Computed values

Q: What does DD-PBE0 on HSE06 geometries give for Al on Ga's site next to Ti on Ga's site in β-Ga2O3 (C2/m) (charge 0, spin 1/2, on the Ga site with 6 O at a mean 2.00 Å and the Ga site with 6 O at a mean 2.00 Å, about C1 symmetry, nucleus: Ti with 6 O at 1.96 to 2.15 Å, part of the defect and with the most spin)?
A: The site spin magnetisation (Voronoi-cell integration) is 0.905 electrons.

Task: estimate the r2SCAN on HSE06 geometries result for a Mg–O defect pair (Mg_C–O_C) in cubic diamond (C) (charge 0, spin 1, about Cs symmetry, nucleus: C with 3 C at 1.49 to 1.50 Å and 1 Mg at 2.01 Å, 4.31 Å from the atom with the most spin) (remark: the ground state is unsure).
Answer: site spin magnetisation (Voronoi-cell integration) 0.399 electrons

Task: estimate the r2SCAN on HSE06 geometries result for a La–Ta defect pair (La_Hf–Ta_Hf) in monoclinic HfO2 (charge +1, spin 1/2, about C1 symmetry, nucleus: Hf with 7 O at 2.02 to 2.23 Å, 3.12 Å from the atom with the most spin).
Answer: site spin magnetisation (Voronoi-cell integration) -0.004 electrons

Task: estimate the PBEsol on HSE06 geometries result for Ni on Ti's site in rutile TiO2 (P42/mnm) (charge -2, spin 1, about D2h symmetry, nucleus: Ni with 6 O at 2.04 to 2.05 Å, part of the defect and with the most spin).
Answer: site spin magnetisation (Voronoi-cell integration) 1.489 electrons

Q: What does PBEsol on HSE06 geometries give for Cu on Zn's site next to In on Zn's site in wurtzite ZnO (P63mc) (charge +1, spin 1/2, about C1 symmetry, nucleus: Cu with 4 O at 1.91 to 2.14 Å, part of the defect and with the most spin)?
A: The site spin magnetisation (Voronoi-cell integration) is 0.579 electrons.

Task: estimate the PBEsol on HSE06 geometries result for a vacancy–H defect pair (Vac_P–H_i) in zinc-blende GaP (charge +1, spin 1/2, about Cs symmetry, nucleus: Ga with 1 H at 1.60 Å and 3 P at 2.35 to 2.36 Å, 3.91 Å from the atom with the most spin) (remark: this charge is never the stable one).
Answer: site spin magnetisation (Voronoi-cell integration) 0.036 electrons

Task: estimate the DD-PBE0 on HSE06 geometries result for Tc replacing Si (Tc_Si) in zinc-blende SiGe (an ordered alloy, charge 0, spin 1/2, about D2d symmetry, nucleus: Tc with 4 Ge at 2.42 to 2.43 Å, part of the defect and with the most spin).
Answer: site spin magnetisation (Voronoi-cell integration) 0.948 electrons

Task: estimate the r2SCAN on HSE06 geometries result for Au replacing Si (Au_Si) in 4H-SiC (No. 186) (4H polytype, charge 0, spin 3/2, on the hexagonal site of Si, about C3v symmetry, nucleus: C with 3 Si at 1.85 Å and 1 Au at 2.13 Å, 2.13 Å from the atom with the most spin).
Answer: site spin magnetisation (Voronoi-cell integration) 0.374 electrons